First-principles data

AlSiCN [No. 26]
functional: r²SCAN
formation energy: -0.84 eV/atom